Simulation summary

cubic TiCo in Pm-3m, (110) biaxial strain, ε = -1% | PBEsol+SOC | net moment 0.33 μB per atom
cubic Ag₃Cd in Pm-3m | DFT-PBEsol | elastic constant C44 49.34 GPa | Poisson's ratio (Hill average) 0.366 | longitudinal speed of sound in a polycrystal 3.786 km/s | transverse speed of sound in a polycrystal 1.739 km/s | elastic Debye temperature 225.3 K
tetragonal OsCuC₅N₆O in I4mm | PBEsol+U | net moment 0.07 μB per atom
Ir2Co5 in R-3m, +0.75% biaxial strain in the (0001) plane | PET-OMat-S (machine-learned potential) | volume 12.4 Å³ per atom
rhombohedral LiIr₂NaO₆ in R3 | DFT-PBEsol | volume 10.3 Å³ per atom
hexagonal LiIO₃ (lithium iodate) in P6₃, under uniaxial strain of +1% in the [0001] direction | DFT-PBEsol (remark: without LO-TO splitting) | top optical phonon 778 cm⁻¹ [lab value: unstrained LiIO3 (P63): highest zone-centre phonon 848 cm⁻¹ (single crystal, E1 polar mode, Raman)]
orthorhombic Sn₂MgO₃ in Pmn2₁, (001) biaxial strain, ε = +2% | DFT-r2SCAN | onset of strong absorption (10 per μm) 2.208 eV | reflectance at 589 nm 24.56 % | refractive index at 193 nm 1.712 | extinction coefficient at 193 nm 1.072
trigonal SrZrTeO₆ in P312 | r²SCAN0 | computed band gap 5.88 eV
tetragonal LuScSb in I4/mmm | PET-OMat-S (machine-learned potential) | bulk modulus 70 GPa
trigonal Pb₃Hg₅Se₈ in P3m1, keeping the Pb₃Hg₅S₈ lattice | DFT-HSE06 | computed band gap 0.67 eV
orthorhombic AlGaTe₃ in Pmm2 | DFT-r2SCAN | hole mass (harmonic mean over directions) 0.620 m_e
Ir2Rh3Ag in P3m1, on the lattice of Ir2Co3Ag | DFT-PBEsol | density of states within about 0.2 eV of the Fermi level 1.042 states/eV per atom